* KRb3Sr4Bi2As2 (Imm2): HSE06 hybrid DFT average bond length from As to its 5 closest atoms 3.205 Å
* ordered Ti2BiSb2.5As0.5 (No. 38): r2SCAN meta-GGA average bond length from As to its 5 closest atoms 2.853 Å